Simulation summary

Task: estimate the r2SCANh result for Ag47S24Tl (Pm).
Answer: calculated E_gap 1.8 eV

Task: estimate the DFT-r2SCAN result for GaIrTb (Pnma).
Answer: volume per atom 19 Å³ per atom